Computed values

| formula | space group | system | theory | remark | IP [eV] |
|---|---|---|---|---|---|
| (101̄1)-oriented CaZn₂Bi₂ surface | P3̄m1, no. 164 | 10.4 Å film | vdW-DF3-opt2 | - | 4.1 |
| CdZn4S2Se3 | Imm2 | (100) surface, 3.9 Å film | r2SCAN meta-GGA | - | 6.0 |
| (010)-oriented ordered In₀.₈Al₀.₂P₀.₄Sb₀.₆ surface | Cm, no. 8 | 8.7 Å film | HSE06 hybrid DFT | - | 5.2 |
| Pb₃Sn₂Se₅ | - | (010) thin film, about 9 Å thick ({100} on the underlying cubic axes), with Ge for the outermost Sn | HSE06 hybrid DFT | - | 4.6 |
| RbK2SnSb3 | Cm | (010) surface, 4.3 Å film | HSE06 hybrid DFT | - | 3.3 |
| ordered Hf₀.₆Zr₀.₄S₁.₈Te₀.₂ | Cm, no. 8 | 2D form, 2 layers | rVV10 | doubtful | 5.4 |
| BiSF | P3m1, no. 156 | 2D form, 3 layers | r2SCAN+D3(BJ) | doubtful | 7.3 |
| Rb2PdH2 | I4/mmm | (001) surface, 12.7 Å film | TASK | - | 1.2 |
| PbO2 | C2/m | (001) surface, 8.4 Å film | DFT-LDA | - | 7.7 |
| AsO₂ | Pnma, no. 62 | 2D form, 2 layers | PBEsol+D3(BJ) | - | 8.6 |
| (010)-oriented BaO₃ surface | Aea2, no. 41 | 7.1 Å film | r2SCAN+D3(BJ) | - | 4.6 |
| (100)-oriented ordered In₀.₂₅Ga₀.₇₅N surface | I4̄2m, no. 121 | 9.3 Å film | HISS | - | 5.0 |
| Ge₆SnTe₈ | R3̄, no. 148 | 2D form, 1 layer | rev-vdW-DF2 | - | 5.2 |
| Tl2GeF6 | P-3m1 | (11-20) surface, 11.6 Å film | GGA-PBEsol | - | 7.7 |
| (112̄0)-oriented ordered Cd₀.₆Zn₀.₄S₀.₂Se₀.₈ surface | R3m, no. 160 | 4.1 Å film | optPBE-vdW | - | 6.0 |
| Pb4Se3Te | Imm2 | (100) surface, 9.3 Å film | HISS+SOC | - | 4.7 |
| AsSBr | P2₁/m, no. 11 | 2D form, 3 layers | HISS | - | 6.9 |
| (110)-oriented ordered InAs₀.₅Sb₀.₅ surface | I4̄2d, no. 122 | 13.4 Å film | MS-B86bl | - | 4.6 |
| VSnS₄ | P2/c, no. 13 | 2D form, 2 layers | r2SCAN+D3(BJ) | - | 6.5 |
| (100)-oriented ordered In₀.₂₅Ga₀.₂₅Al₀.₅P surface | I4̄2m, no. 121 | 13.9 Å film | DFT-LDA | - | 5.5 |
| Ca2Zn2SiGe | P-6m2 | (11-20) surface, 4.2 Å film | HSE06 hybrid DFT | - | 3.4 |
| (010)-oriented CsHgBrI₂ surface | P2₁/m, no. 11 | 16.8 Å film | GGA-PBEsol | - | 6.0 |
| Y5AsSb4 | I4/mmm | (100) surface, 4.3 Å film | GGA-PBEsol | - | 4.2 |
| (112̄0)-oriented In₅NP₃As surface | R3m, no. 160 | 4.1 Å film | HSE06 hybrid DFT | - | 5.9 |